crystal; symmetry; case; method; result
Tl₂SiF₆; Fm3̄m, no. 225; -2% biaxial strain in the (111) plane; PET-OMAD-S (machine-learned potential); "energy relative to the unstrained structure 1.240 meV per atom; average in-plane stress (σ_xx + σ_yy)/2 (tensile > 0) -0.603 GPa"
CoNiGeSi; P4mm, no. 99; on the lattice of PtNiGeSi; LDA; magnetic moment 0.01 μB/atom
Y2ScGaN4; R-3m; -4.5% uniaxial strain along [1-100], other dimensions held; mBJ; reciprocal of the direction-averaged inverse hole effective mass 0.765 mₑ
ordered Sn₀.₅Ge₂Si₀.₅N₄; Pm, no. 6; -1.6% uniaxial strain along [100]; GGA-PBEsol; volume 12.6 Å³/atom
HfSnO₄; Cmmm, no. 65; +3% biaxial strain in the (001) plane; GGA-PBEsol; volume 12.8 Å³/atom
Ruddlesden–Popper KLaTiO₄; -; at 7.5 GPa; GGA-PBEsol; "lowest q = 0 optical phonon frequency ν_opt (minus sign if imaginary) 65.98 cm⁻¹; ε_∞ (isotropic average) 4.644; polarization-averaged long-wavelength refractive index 2.155; Δn (n_e − n_o) -0.111"
ordered CaCd₀.₅Zn₀.₅S₂; P4/mmm, no. 123; -; GGA-PBE; E_f -1.25 eV per atom
ZrMoSi₄; P2, no. 3; +0.8% biaxial strain in the (010) plane; r²SCAN; "density of electronic states g(E) within roughly 0.4 eV on either side of the Fermi level 0.261 states/eV per atom; energy relative to the unstrained structure 2.143 meV per atom; average in-plane stress (σ_xx + σ_yy)/2 (tensile > 0) 2.864 GPa"